With RPBE-D3(0) on r2SCAN+rVV10 geometries, we obtain for one HCl molecule on free-standing graphene with a six-atom hole (one ring) whose 6 rim atoms are replaced by O (remark: r2SCAN+rVV10 missed its lab check on the few such cases measured; partly strain, at r2SCAN+rVV10's lattice constant) a permeation transition-state energy relative to the gas phase of 0.76 eV and a through-plane migration barrier (physisorbed state → TS) of 1.01 eV.
With rev-vdW-DF2 on r2SCAN+rVV10 geometries, we obtain for one H2S molecule on free-standing monolayer h-BN with a triangular nine-atom hole (six B and three N) whose 9 rim atoms each carry one H (remark: r2SCAN+rVV10 missed its lab check on the few such cases measured; partly strain, at r2SCAN+rVV10's lattice constant) a permeation transition-state energy relative to the gas phase of 0.025 eV and a through-plane migration barrier (physisorbed state → TS) of 0.35 eV.
Calculations on a single He atom on freestanding graphene with a pore formed by removing one C₆ ring and replacing the 6 edge atoms with N with rev-vdW-DF2 on r2SCAN+rVV10 geometries (remark: r2SCAN+rVV10 missed its lab check on the few such cases measured; partly strain, at r2SCAN+rVV10's lattice constant) yield a permeation transition-state energy relative to the gas phase of 0.080 eV and a through-plane migration barrier (physisorbed state → TS) of 0.105 eV.
Calculations on one argon atom on defect-free free-standing single-layer hexagonal BN with HSE06-D3(BJ) on r2SCAN+rVV10 geometries (remark: r2SCAN+rVV10 missed its lab check on the few such cases measured; bonds of the sheet break open; partly strain, at r2SCAN+rVV10's lattice constant) yield a permeation transition-state energy relative to the gas phase of 13.92 eV and a through-plane migration barrier (physisorbed state → TS) of 14.01 eV.